Task: estimate the r2SCAN+rVV10 result for HNEtMe adsorbed on hydroxylated α-Al2O3(0001), with 15.3 bridging OH per nm² (coverage 0.73 per nm², intact) (remark: not checked against measurements).
Answer: E_ads (negative for stable adsorption) -0.70 eV

Task: estimate the HSE06 on r2SCAN+rVV10 geometries result for a 5-layer stack of WSe2 in AbA CaC AbA BaB AcA stacking (stacking listed bottom to top, anions in uppercase) (remark: not checked against measurements).
Answer: calculated electronic band gap 1.63 eV

Q: What does ωB97M-V/SMD//B3LYP-D4 give for the aqueous cleavage of the Ge-O bond of GeF3-OSiH3 (a cluster model of SiGe's oxide) by HCl (3 further explicit waters, etchant at 1 mol/L, its parts already together, associative path) (remark: this method missed its lab check; no saddle was found, so a constrained structure stands in for it)?
A: The electronic energy of TS1 (Ge–Cl bond formation) relative to the isolated reactants is -26.0 kJ mol⁻¹.

Q: What does r2SCAN+rVV10 give for a surface Ru atom (bonded to 6 Al and 4 Ru, and to O of the adsorbate; level with the adsorbate-free surface's top heavy atom) beside reacted NO (split into N (on Al and Ru) and O (on Al and Ru)) on clean (110) surface of RuAl (surface coverage 1.00 nm⁻²) (remark: other products may be lower)?
A: The minimum bond distance r_min(Ru–Al) is 2.52 Å, the Ru-Al bond length (max) is 2.61 Å, the Ru-Ru bond length (min) is 2.95 Å, the longest Ru–Ru bond length is 3.02 Å and the Ru(surface)-O(adsorbate) bond distance is 2.26 Å.

Task: estimate the a mean-field microkinetic model on r2SCAN+rVV10//rev-vdW-DF2 (worse than guessing on published processes) result for thermal ALD of RhAl on Al/Rh-terminated RhAl(110) from Rh(acac)(CO)2, then Al(C2H5)3 (doses: 10 Pa for 2 s then 100 Pa for 10 s, with 5 s purges, acac: acetylacetonate) (remark: this model missed its lab check; the model has no sink for the precursor's carbon, so any that stays limits growth; saturation is unsure, as dense layers rebuild the surface; no growth of RhAl, with solid Al2O3 favoured; that may be false, as this functional puts deposition too far uphill).
Answer: net GPC (Al, 100 °C) 0.00 atoms/nm² and net GPC (Rh, 100 °C) 0.00 atoms/nm²

Task: estimate the B2GP-PLYP-D3(BJ)//ωB97X-D3(BJ) result for the reaction GaCl2Br(g) → GaCl2(g) + Br(g) (remark: not checked against measurements).
Answer: ΔE_diss(0 K) 3.55 eV

Q: What does harmonic transition-state theory on optB88-vdW//rev-vdW-DF2 give for the reaction Ni(Me-amd)* → Ni* + Me-amd* on Ni-terminated δ-Ni2Si(100) (axes b < a < c) (Me-amd: N,N'-dimethylacetamidinate) (remark: the same calculation in rev-vdW-DF2 missed its lab check on barriers)?
A: The log10 of the rate constant of the forward reaction in s⁻¹ at 200 °C is 9.2, the log10 of the rate constant of the forward reaction in s⁻¹ at 300 °C is 9.8, the log10 of the rate constant of the forward reaction in s⁻¹ at 400 °C is 10.3 and the log10(k_rev/s⁻¹) at 300 °C, per site at unit coverages is 10.0.

Task: estimate the optB88-vdW//rev-vdW-DF2 result for cyclo[CH2CH2CH2CH2CH2CH2] adsorbed on Si-terminated TiSi(210) (axes b < c < a) (remark: the same calculation in rev-vdW-DF2 missed its lab check on binding energies).
Answer: ΔG of adsorption at 200 °C and a pressure of 10 Pa, harmonic adsorbate model 0.46 eV, ΔG of adsorption at 300 °C and a pressure of 10 Pa, harmonic adsorbate model 0.69 eV and ΔG of adsorption at 400 °C and a pressure of 10 Pa, harmonic adsorbate model 0.92 eV

Q: What does RPBE//rev-vdW-DF2 give for SiBr2I2 adsorbate on Mo3Si(110), Si-terminated (remark: the same calculation in rev-vdW-DF2 missed its lab check on binding energies)?
A: The ΔG of adsorption at 200 °C and a pressure of 10 Pa, harmonic adsorbate model is 0.63 eV, the ΔG of adsorption at 300 °C and a pressure of 10 Pa, harmonic adsorbate model is 0.90 eV and the ΔG of adsorption at 400 °C and a pressure of 10 Pa, harmonic adsorbate model is 1.18 eV.

Q: What does DFT-r2SCAN give for the 11 O atoms (those within 4 Å of the defect) at an O vacancy (charge +2; the missing O was bonded to 2 In and 2 Ga; nearest metals Ga at 2.2 Å, In at 2.6 Å, In at 2.7 Å, Ga at 2.7 Å and Ga at 3.4 Å) in amorphous In-Ga-O with In:Ga = 2:1 (remark: not checked against measurements; a learned potential made the glass; without the cell's charged background, about 0.2 eV higher per unit of positive charge)?
A: The average initial-state O 1s BE shift vs. the same atoms in the defect-free cell is 0.26 eV.

Q: What does PBEsol + Boltzmann transport with a constant mean free path give for cubic LiMgPdSn (space group F-43m, No. 216) (r2SCAN lattice parameters and atomic positions) (remark: the same calculation in r2SCAN missed its lab check)?
A: The initial slope dρ_H/dB of the ordinary Hall resistivity at 295 K (negative if electron-like) is 2.48 ×10⁻¹⁰ m³/C.

Task: estimate the PBE0-D3(BJ) result for the gas-phase reaction Hf(CF3)(OMe)3 → Hf(CF3)(OMe)2 + OMe (remark: not checked against measurements; a species has a lower, rearranged form).
Answer: bond dissociation enthalpy at 298 K 498.8 kJ mol⁻¹ and reaction entropy at a temperature of 298 K and a pressure of 1 bar 195 J/(mol K)

Task: estimate the r2SCAN+rVV10 result for the reaction Al (adatom) + Ga (top layer) → Al (top layer) + Ga (adatom) (an adatom's exchange into the top layer) on clean GaN(10-10) surface (A = 1.32 nm² per surface cell) (remark: not checked against measurements).
Answer: reaction energy -1.68 eV

Task: estimate the transition-state theory on optB88-vdW//r2SCAN+rVV10 result for RuO4 adsorbed on a full inhibitor layer of (dimethylamino)trimethylsilane (bound by SiMe3(NMe2) + H* → SiC3H9* + C2H7N; 2.8 per nm²) on amorphous SiO2 with 4.1 OH per nm² (1.45 nm² cell, gas at 10 Pa) (remark: not checked against measurements; one patch of a glass that a learned potential made; the slab has a lower form; with estimated vibrations).
Answer: log10 of the equilibrium fractional coverage of the molecular (non-dissociated) precursor state at 250 °C, ignoring its reactions -8.1

Q: What does a collision-limit estimate on PBE0-D3(BJ) give for the gas-phase reaction W(iBu)Cl5 → WCl5 + iBu (remark: not checked against measurements; spin-orbit coupling is treated only roughly)?
A: The upper limit of log10 k∞ (k∞ in s⁻¹) at 200 °C is 10.7 and the upper limit of log10 k∞ (k∞ in s⁻¹) at 300 °C is 12.4.

Task: estimate the r2SCAN with a full core hole result for the O atom (of those within 4 Å) whose 1s level changes most at an O vacancy (charge 0) in amorphous In-Zn-O with In:Zn = 1:1 (remark: such values missed their lab check; a learned potential made the glass; some sites may ionize in a larger cell; some sites aren't minima in HSE06; some sites include a lasting rearrangement of the glass).
Answer: defect-induced shift of the O K-edge XANES centroid for the same atom (mean of 15 sites) -0.06 eV, minimum signed shift among 15 sites of the O K-edge NEXAFS centroid from that of the same atom in the defect-free cell -0.27 eV, maximum signed shift among 15 sites of the O K-edge NEXAFS centroid from that of the same atom in the defect-free cell 0.34 eV, standard deviation (1σ) of the O K-edge absorption centroid shift over 15 sites 0.18 eV, site-averaged oxygen K-edge X-ray absorption centroid shift (5 sites bonded to 2 indium and 2 zinc atoms, each referenced to the same atom without the defect) -0.12 eV and site-averaged oxygen K-edge X-ray absorption centroid shift (5 sites bonded to 1 indium and 3 zinc atoms, each referenced to the same atom without the defect) -0.12 eV